First-principles data

Task: estimate the PET-MAD-S 1.6 (machine-learned potential) result for In₂BAlN₄ [I4̄] (biaxially strained by +2% in the (001) plane, cell otherwise fixed).
Answer: ΔE vs. the undeformed cell 12.13 meV/atom and avg. in-plane stress (+ = tension) 8.416 GPa